First-principles data

Formula; Space group; Case; Functional; d(C–W) at the defect [Å]
HfZrO4 (hafnium zirconate); Pc; C–W complex (C_{O}–W_{Hf}), polar orthorhombic phase, Hf and Zr in alternate (001) planes, charge -2, at a 4-fold site of O, C1 symmetry; RPBE at r2SCAN's lattice; 1.880